Calculated properties

harmonic transition-state theory on rev-vdW-DF2 predicts that the reaction N2O* → N2* + O* on Ru(0001) precovered with 0.6 cymene per nm² (1.59 nm² cell, cymene: p-cymene) (remark: this method missed its lab check on clean surfaces' barriers; any barrier to entering the layer is left out) has a log10(sr) at 300 °C, with sr the reactive sticking coefficient without blocking by the layer of 0.0.
harmonic transition-state theory on RPBE//rev-vdW-DF2 predicts that the reaction H2O2* → 2 OH* on Rh(111) precovered with 1.3 hfac per nm² (1.57 nm² cell, hfac: hexafluoroacetylacetonate) (remark: any barrier to entering the layer is left out; the saddle is mainly another motion than the bond's breaking) has a log10(sr) at 300 °C, with sr the reactive sticking coefficient without blocking by the layer of -2.8.
harmonic transition-state theory on rev-vdW-DF2 gives the bond-breaking step HCOOH* → HCOO* + hydrogen adatom on molybdenum (321) with a preadsorbed (CH3)3CN density of 3.0 nm⁻² (1.67 nm² cell) (remark: this method missed its lab check on clean surfaces' barriers; the layer has a lower arrangement that the search missed; counts from the reactant's rearranged layer; the search may have missed a lower arrangement of the layer; any barrier to entering the layer is left out) a log10(sr) at 300 °C, with sr the reactive sticking coefficient without blocking by the layer of 0.0.
harmonic transition-state theory on RPBE//rev-vdW-DF2 gives the reaction SiH(CH3)3* → SiH(CH3)2* + CH3* on Ir(111) precovered with 2.5 Me-amd per nm² (1.61 nm² cell, Me-amd: N,N'-dimethylacetamidinate) (remark: may be too fast, as any rise to the separated fragments isn't counted) a log10(sr) at 300 °C, with sr the reactive sticking coefficient without blocking by the layer of -35.1.